Simulation summary

Q: What does DFT (PBEsol) give for calcite-type GaBO$_3$ [R$\bar{3}$c] (+2.4% biaxial strain in the (0001) plane, other dimensions held) (remark: doubtful)?
A: The hole effective mass m$_h$* harmonically averaged over directions is 1.421 m_0.